Rh (space group Fm-3m, No. 225), under uniaxial strain perpendicular to (110), in-plane lattice parameters fixed | DFT (r2SCAN) (remark: run without spin, though a magnetic state lies lower at the highest stress; past the first instability in r2SCAN) | smallest Christoffel matrix eigenvalue ρv² over all directions at 12% tensile strain 5.6 GPa | smallest Christoffel matrix eigenvalue ρv² over all directions at 21% tensile strain -37.4 GPa
Al3Ta (space group I4/mmm, No. 139), D0_22 structure, biaxial tension in (100) with ε₁₁ = ε₂₂, σ₃₃ = 0 along the plane normal | DFT (r2SCAN) | effective elastic constant of the slowest sound wave at a biaxial strain of 6% 50.2 GPa | effective elastic constant of the slowest sound wave at a biaxial strain of 8% 30.8 GPa
TiSi2 (space group Fddd, No. 70), C54 phase (b < a < c setting), uniaxial compressive stress along [100], all other stress components relaxed | DFT (r2SCAN) | ρv² of the softest acoustic phonon as q → 0 (compressive strain ε = 10%) 34.8 GPa
Ni2Si (space group Pnma, No. 62), structure type Co2Si, b < a < c, shear plane (010), shear direction [100], all other σ_ij = 0 | DFT (r2SCAN) | stiffness of the softest long-wavelength acoustic mode at a shear strain of 12.2% 16.7 GPa
GaSb (space group F-43m), in compression along [111], other stresses relaxed | DFT (r2SCAN) | ρv² of the softest acoustic phonon as q → 0 (compressive strain ε = 12%) 17.9 GPa | ρv² of the softest acoustic phonon as q → 0 (compressive strain ε = 14%) 15.2 GPa
P (space group Cmce, No. 64), black-phosphorus type, lattice parameters a < c < b, tensile strain along [001] with other stresses relaxed | r2SCAN+rVV10 | smallest Christoffel matrix eigenvalue ρv² over all directions at 25% tensile strain -0.6 GPa
Os (space group P63/mmc, No. 194), under (0001)[2-1-10] shear, all other stress components relaxed | DFT (r2SCAN) (remark: past the first instability in r2SCAN) | stiffness of the softest long-wavelength acoustic mode at a shear strain of 10.5% 133.0 GPa | stiffness of the softest long-wavelength acoustic mode at a shear strain of 14% 36.1 GPa
GaP (space group F-43m), in shear on (111) along [1-10], other stresses relaxed | DFT (r2SCAN) | stiffness of the softest long-wavelength acoustic mode at a shear strain of 28% 6.0 GPa
AlCo (space group Pm-3m, No. 221), under (112)[-1-11] shear, all other stress components relaxed | DFT (r2SCAN) | stiffness of the softest long-wavelength acoustic mode at a shear strain of 21% 21.2 GPa
Al2Cu (space group I4/mcm, No. 140), C16-type structure, tensile axis [001], uniaxial stress state | DFT (r2SCAN) | smallest Christoffel matrix eigenvalue ρv² over all directions at 5.6% tensile strain 8.5 GPa
ScAl3 (space group Pm-3m, No. 221), L12 phase, under P = 8 GPa, tensile loading along [111], remaining stress components relaxed, stress and strain referred to the hydrostatically compressed state | DFT (r2SCAN) | smallest Christoffel matrix eigenvalue ρv² over all directions at 17.5% tensile strain 12.1 GPa
Ru (space group P63/mmc, No. 194), under (11-22)[-1-123] shear, all other stress components relaxed | DFT (r2SCAN) | stiffness of the softest long-wavelength acoustic mode at a shear strain of 7% 153.6 GPa
LiF (space group Fm-3m), in tension along [110], other stresses relaxed | DFT (r2SCAN) (remark: past the first instability in r2SCAN) | smallest Christoffel matrix eigenvalue ρv² over all directions at 15% tensile strain 4.4 GPa | smallest Christoffel matrix eigenvalue ρv² over all directions at 22.5% tensile strain -7.3 GPa
CdTe (space group F-43m, No. 216), (111) biaxial tension, equal in-plane strains, zero out-of-plane normal stress | DFT (r2SCAN) (remark: past the first instability in r2SCAN) | effective elastic constant of the slowest sound wave at a biaxial strain of 16% -6.6 GPa
AlTi (space group P4/mmm, No. 123), L10 phase, relaxed tension in the [100] direction | DFT (r2SCAN) (remark: run without spin, though a magnetic state lies lower at the highest stress; past the first instability in r2SCAN) | smallest Christoffel matrix eigenvalue ρv² over all directions at 15% tensile strain 10.8 GPa